Simulation summary

Co (cobalt metal) in P63/mmc, freestanding 1.1 nm (11-20) film, 9 atomic layers / r2SCAN on rescaled PBEsol geometries (remark: a lower magnetic state may have been missed) / density of states at the Fermi level 0.814 states/(eV atom)
W2N (ditungsten nitride) in I41/amd, freestanding 0.38 nm (101) film, 6 atomic layers, both faces W-terminated and cut 0.94 Å above the next N/W layer / PBEsol on rescaled r2SCAN geometries / density of states at the Fermi level 0.913 states/(eV atom)
TaP (tantalum monophosphide) in I41md, freestanding 1.14 nm (001) film, 8 atomic layers, unlike faces with the top one Ta-terminated, with 9 F atoms/nm² adsorbed in an ordered layer on the top face / r²SCAN / density of states at the Fermi level (per atom of the conductor) 0.312 states/(eV atom)
CuAl2 (copper dialuminide) in I4/mcm, randomly distributed substitutional Ag on Al sites, 6.2 per 100 lattice sites, or 9% of the Al sites / r2SCAN on PBEsol geometries / density of states at the Fermi level 0.33 states/(eV atom)
MoSi2 (moly disilicide) in I4/mmm, freestanding 2.94 nm (110) film, 13 atomic layers, with 5.6 F atoms/nm² adsorbed in an ordered layer on the top face / r²SCAN / density of states at the Fermi level (per atom of the conductor) 0.176 states/(eV atom)
Ir (iridium) in Fm-3m, randomly distributed substitutional Ta on Ir sites, 2.9 per 100 lattice sites / LDA on PBEsol geometries / density of states at the Fermi level 0.87 states/(eV atom)
CoSi (cobalt monosilicide) in P213, randomly distributed substitutional B on Si sites, 12.0 per 100 lattice sites, or 24% of the Si sites, begun with parallel moments / r2SCAN on PBEsol geometries (remark: this functional tends to overestimate metals' moments) / density of states at the Fermi level 0.29 states/(eV atom)
NiSi in Pnma, randomly placed Rh atoms on Ni sites, 12.0 per 100 lattice sites, or 24% of the Ni sites / PBEsol (remark: a cell changed shape, which a film might not allow) / density of states at the Fermi level 0.27 states/(eV atom)